DFT results

tetragonal DyIrSi$_3$ (I4mm) | hybrid DFT (HSE06) | undoped Seebeck coefficient (300 K) 2 μV/K | undoped Seebeck coefficient (600 K) 4 μV/K | undoped Seebeck coefficient (900 K) 5 μV/K
monoclinic Sn$_2$O$_3$ (tin sesquioxide) (C2/m) | r²SCAN + spin-orbit coupling | undoped conductivity over relaxation time (900 K) 0.00096 ×10¹⁸ per Ω m s
Heusler Co$_2$MnSi, Co 2p photoelectron line, reference: CoTe2, in space group 164 | DFT (r2SCAN) | binding energy from the Fermi level 778.41 eV | binding energy shift 0.35 eV | initial state part of the shift 0.32 eV | screening part of the shift 0.03 eV
monoclinic CaAlH$_5$ (calcium aluminum pentahydride) (P2$_1$/c) | DFT (r2SCAN) | nearest neighbours (Al–H) 1.68 Å | nearest neighbours (Ca–H) 2.28 Å